DFT results

Within PBEsol, monoclinic uranium cadmium oxide (UCd$_2$O$_5$) (space group C2/c) (+1% isotropic strain within the (001) plane) is found to have a lowest optical phonon frequency at Γ (imaginary shown as negative) of 42.51 cm⁻¹, an average high-frequency dielectric constant of 5.034 and a static refractive index n(0) averaged over directions of 2.244. Within PBEsol, orthorhombic iron distannide (space group Fddd) is found to have a lowest optical phonon frequency at Γ (imaginary shown as negative) of 58.74 cm⁻¹. K2AgAuS2 (space group C2/m) was studied in PBEsol, where its lowest optical phonon frequency at Γ (imaginary shown as negative) equals 56.00 cm⁻¹. rhombohedral ordered Sn$_{0.8}$Ge$_{0.2}$S$_{0.8}$Se$_{0.2}$ (space group R3m) was studied in PET-OMat-S (machine-learned potential), where its lowest optical phonon frequency at Γ (imaginary shown as negative) equals 33.18 cm⁻¹. Within MACE-MPA-0 (machine-learned potential), CoCuAl (space group Imma) is found to have a lowest optical phonon frequency at Γ (imaginary shown as negative) of -111.1 cm⁻¹. Within SevenNet-l3i5 (machine-learned potential), Ba3CaHf2S8 (space group P-3m1) is found to have a lowest optical phonon frequency at Γ (imaginary shown as negative) of -75.76 cm⁻¹. Within MACE-MPA-0 (machine-learned potential), trigonal rubidium silver ruthenium chloride (RbAgRuCl$_6$) (space group P312) is found to have a lowest optical phonon frequency at Γ (imaginary shown as negative) of 34.98 cm⁻¹. monoclinic KHSe (space group Cc) was studied in PET-OMAD-S (machine-learned potential), where its lowest optical phonon frequency at Γ (imaginary shown as negative) equals 33.72 cm⁻¹. Within Stillinger-Weber (force field), Hg5ZnS2Te4 (space group Cm) is found to have a lowest optical phonon frequency at Γ (imaginary shown as negative) of 30.82 cm⁻¹. tetragonal Zr$_4$MnPd$_3$ intermetallic (space group P4/mmm) was studied in PBEsol, where its lowest optical phonon frequency at Γ (imaginary shown as negative) equals 45.73 cm⁻¹. orthorhombic Fe$_3$PtMn$_4$ intermetallic (space group Pmmm) was studied in PET-OMat-S (machine-learned potential), where its lowest optical phonon frequency at Γ (imaginary shown as negative) equals 81.42 cm⁻¹. Within LDA, trigonal LiGeBiSe$_3$ (space group P3m1) is found to have a lowest optical phonon frequency at Γ (imaginary shown as negative) of 60.71 cm⁻¹. Within PBEsol, hexagonal cesium silver gold selenide (Cs$_2$AgAuSe$_2$) (space group P$\bar{6}$m2) is found to have a lowest optical phonon frequency at Γ (imaginary shown as negative) of 34.77 cm⁻¹. Within PBEsol, Cu4MnTe4 (space group I-42m) is found to have a lowest optical phonon frequency at Γ (imaginary shown as negative) of 56.61 cm⁻¹. Within PET-MAD-S 1.6 (machine-learned potential), cubic Sr$_2$Au$_6$In intermetallic (space group Fm$\bar{3}$m) is found to have a lowest optical phonon frequency at Γ (imaginary shown as negative) of 44.73 cm⁻¹. Within SevenNet-l3i5 (machine-learned potential), hexagonal iron gold germanide (Fe$_2$Au$_3$Ge) (space group P6$_3$/mmc) (remark: doubtful: it relaxed to a cell whose proportions differ from the given one's by over 8%) is found to have a lowest optical phonon frequency at Γ (imaginary shown as negative) of -48.26 cm⁻¹.